| Crystal | Case | Method | Remark | Mean C–O distance (defect C to 2 O neighbours) [angstrom] | net spin magnetic moment [Bohr magnetons] |
|---|---|---|---|---|---|
| baddeleyite (zirconia) | strontium substitutional on zirconium neighboring a carbon substitutional on oxygen, q = +2, 3-coordinate O site, point group C1 | r²SCAN | the structure may be metastable in r2SCAN | 1.310 | 0 |